Computed values

Task: estimate the DD-PBE0 result for oxygen vacancy in amorphous In–Zn–O (In:Zn = 1:3) (remark: a learned potential made the glass; not checked against measurements).
Answer: sample-to-sample standard deviation of the long-range migration barrier out of the deepest site, charge state +2 0.18 eV

Task: estimate the PBEsol ΔSCF on r²SCAN+rVV10 geometries result for a C atom (in C12H33N4Zr; bonded to 2 H, N and C; C-N 1.49 Å, C-C 1.51 Å) of reacted Zr(NEtMe)4 (turned into C12H33N4Zr (with H from the slab, on O)) on β-Si<sub>3</sub>N<sub>4</sub>(0001) slab terminated by 6.0 OH and 6.0 NH per square nanometer of surface (adsorption density 0.67 nm⁻²) (remark: not checked against measurements; the surface is metastable, as it has a lower form; other products may be lower).
Answer: core-level C 1s binding-energy shift relative to C bonded to 2 H, N and C in gaseous Zr(NEtMe)4 0.67 eV

Q: What does LAK ΔSCF on r²SCAN geometries give for an O atom (neighbours Zn at 1.96 Å (which has 4 O), Zn at 1.97 Å (3 O), Zn at 2.05 Å (4 O), Zn at 2.09 Å (4 O); 2.95 Å from the defect) at an O vacancy (charge 0; the missing O was bonded to 2 Ga and 1 Zn; nearest metals Ga at 1.6 Å, Ga at 1.8 Å, Zn at 2.5 Å, Zn at 3.0 Å and Zn at 3.4 Å) in amorphous Ga-Zn-O with Ga:Zn = 1:5 (remark: not checked against measurements; a learned potential made the glass)?
A: The oxygen 1s core-level binding energy minus its mean value in the film without defects is 0.15 eV.

Q: What does DD-RSH-CAM give for Cl<sub>i</sub> in cubic Zn<sub>7</sub>MgSe<sub>8</sub> (F-43m, #216) (ordered phase of the alloy) (remark: a lower state may be missing; this method missed its lab check)?
A: The trap level E<sub>t</sub> − E<sub>v</sub> (+/-) is 1.67 eV and the trap depth E<sub>c</sub> − E<sub>t</sub> (+/-) is 1.53 eV.

Task: estimate the HSE06 result for Bi<sub>Si</sub>–Sb<sub>Si</sub> in c-silicon (net spin moment: 1 μB for charge +1, 0 μB for charge 0) (remark: it has rearranged away from the named sites; the pair isn't bound at some charges; one vibration describes it poorly; such barriers missed their lab check, and real ones can be far lower).
Answer: E<sub>b</sub>,p (classical, CC diagram, q = 0 before capture) 0.57 eV

Task: estimate the PBEsol on HSE06 geometries result for V<sub>Al</sub>–H<sub>i</sub> in theta-alumina (charge 0, spin 1, on the Al site with 4 O at a mean 1.77 Å, about C1 symmetry, nucleus: Al with 6 O at 1.85 to 2.02 Å, 1.9 Å from the atom with the most spin, mean of 2 alike).
Answer: aluminum-27 nuclear quadrupole coupling eQV_zz/h 3.37 MHz and site spin magnetisation (Voronoi-cell integration) -0.005 electrons

Q: What does r2SCAN give for cubic ruthenium (Ru) (Fm-3m, #225) (isotropic in-plane tensile strain, (111) orientation, out-of-plane lattice spacing optimized) (remark: run without spin, though a magnetic state lies lower at the highest stress; past the first instability in r2SCAN)?
A: The frequency of the softest non-translational phonon mode in a small supercell under 4% biaxial strain (negative values denote imaginary modes) is -2.35 THz, the frequency of the softest non-translational phonon mode in a small supercell under 8% biaxial strain (negative values denote imaginary modes) is -5.23 THz and the frequency of the softest non-translational phonon mode in a small supercell under 12% biaxial strain (negative values denote imaginary modes) is -6.61 THz.

Q: What does r2SCAN give for Cd<sub>In</sub>–Si<sub>In</sub> in cubic indium phosphide (F-43m, #216) (charge 0, Cs symmetry, local vibrational mode: the 8th highest of 8 found about its light atoms, in a phonon gap) (remark: further local modes may be missing)?
A: The fraction of the mode's kinetic energy on a P atom 2.32 Å from the defect's Si atom (smaller fraction of 2 such atoms) is 0.03 and the angle of the mode eigenvector to a ⟨110⟩ axis at the defect's silicon atom is 10 deg.

Q: What does r²SCAN+rVV10 give for a gain peak (mostly the O-H stretch of weakly hydrogen-bonded OH bonded to Hf and Si) in the infrared difference spectrum (after less before, reacting groups only, field normal to the surface, 20 cm-1 line width) of the step O-H* + O-Hf(OMe)3* → (O)2Hf(OMe)2* + MeOH (earlier: Hf(OMe)4 monomer binds at O-H and loses OMe as MeOH) on amorphous SiO2 with 4.1 OH per nm² (1.5 nm² cell) (remark: such values missed their lab check in r2SCAN+rVV10; one small patch, and a learned potential made the glass; the product may have lower forms)?
A: The vibrational frequency in the harmonic approximation is 3715 cm^-1.

Task: estimate the binary-encounter-Bethe (BEB) theory on G0W0 levels//ωB97X-D3(BJ) result for gaseous InMe2Cl (name: chlorodimethylindium) (remark: not checked against measurements).
Answer: Maxwellian electron-impact ionization rate coefficient at T<sub>e</sub> = 2 eV 3.8e-16 m³/s, Maxwellian electron-impact ionization rate coefficient at T<sub>e</sub> = 3 eV 3.2e-15 m³/s, Maxwellian electron-impact ionization rate coefficient at T<sub>e</sub> = 5 eV 2.1e-14 m³/s and Maxwellian electron-impact ionization rate coefficient at T<sub>e</sub> = 10 eV 1e-13 m³/s

Task: estimate the r²SCAN+rVV10 result for one Ta atom on free-standing monolayer 1H-MoS2 with one S vacancy in the upper face, at 6% biaxial tension (remark: this method missed its lab check).
Answer: E<sub>bind</sub> at the most favourable binding site, free-atom reference, positive when bound 7.32 eV, saddle-point energy for passing through, measured from the free-atom limit -6.04 eV, most favourable site energy per Ta atom relative to bulk Ta 0.98 eV, saddle-point energy for Ta permeation through the sheet, relative to bulk Ta 2.27 eV, energy at the most stable site relative to an adatom on the pristine sheet -0.96 eV and transition-state energy for passing through the sheet, relative to an adatom on the pristine sheet 0.32 eV

Task: estimate the ωB97X-D3(BJ) result for the bimolecular gas-phase abstraction step CH<sub>3</sub> + SiH(CH<sub>3</sub>)<sub>3</sub> → CH<sub>4</sub> + Si(CH<sub>3</sub>)<sub>3</sub>.
Answer: Δ<sub>r</sub>S(298 K, 1 bar) -3.3 J/(mol K) and ΔZPE of reaction 15.5 kJ mol⁻¹

Q: What does HSE06 give for C_O with added H near the a-SiO<sub>2</sub>/a-InGaZnO<sub>4</sub> interface (z = 2.5 Å into amorphous InGaZnO<sub>4</sub>, with z = 0 at interface 2) (remark: one site in one model; this method missed its lab check)?
A: The C-13 isotropic hyperfine constant (A<sub>iso</sub>) on the maximum-spin atom, charge state +4 is 29.0 MHz.

Task: estimate the HSE06 result for As<sub>Pb</sub> in rock-salt lead selenide (Δμ<sub>i</sub> = 0 for all elements, relative to the elemental phases) (remark: not checked against measurements).
Answer: formation energy (E<sub>F</sub> = E<sub>g</sub>/2) 1.60 eV, energetically most favorable charge state, Fermi level halfway between VBM and CBM 1 e and E<sub>f</sub>(q = +1, E<sub>F</sub> = E<sub>VBM</sub>) 1.24 eV

Q: What does r²SCAN+rVV10//rev-vdW-DF2 give for RuH<sub>2</sub>(PF<sub>3</sub>)<sub>4</sub>* + H* -> RuH(PF<sub>3</sub>)<sub>4</sub>* + H<sub>2</sub>* on Al/Ru-terminated RuAl (110) (remark: this method puts whole depositions too far uphill; a pose with a barely broken bond is lower; the slab's lower magnetic state isn't used)?
A: The ΔE<sub>rxn</sub> (species adsorbed separately) is -1.91 eV.

Task: estimate the r2SCAN result for a Zn atom (bonded to 4 O; 3.54 Å from the defect) at interstitial H (charge -1; as H on metal; nearest metals Zn at 1.6 Å, Zn at 1.6 Å, Ga at 3.0 Å, Zn at 3.5 Å and Zn at 3.6 Å) in amorphous Ga-Zn-O with Ga:Zn = 1:2 (remark: not checked against measurements; a learned potential made the glass; usually not the lowest form at this charge; includes a lasting rearrangement of the glass; without the cell's charged background, about 0.2 eV higher per unit of positive charge; with the core hole its sign may differ).
Answer: initial-state chemical shift of the Zn 1s binding energy from its mean in the defect-free film 0.38 eV and ΔE<sub>B</sub>(Zn 1s, initial state) with respect to the same site in the defect-free cell 0.06 eV